## ordered Zr0.5Ti0.5Pd, (110)-cut slab, around 13 Å in thickness, indices relative to the ordered structure's axes
HISS results
calculated band gap: 0.00 eV

## La4H3FCl8 (Imm2)
rVV10 results
calculated band gap: 3.82 eV

## AuBa2N (R3m)
PBEsol+D3(BJ) results
calculated band gap: 0.76 eV

## CrNb4N5 (100) surface (I4/m), 6.9-Å-thick slab
HSE06 hybrid DFT results
calculated band gap: 0.00 eV

## Ca2N2I (010) surface (C2/c), 8.1-Å-thick slab
DFT (PBEsol) results
calculated band gap: 0.36 eV

## Au5Cu4Ga2 (C2/m)
DFT (PBEsol) results
calculated band gap: 0.00 eV

## ordered Ba3Mo0.5W1.5O9 (R3)
DFT (PBEsol) results
calculated band gap: 3.08 eV

## InZr3C (C2/m)
r2SCAN meta-GGA results
calculated band gap: 0.00 eV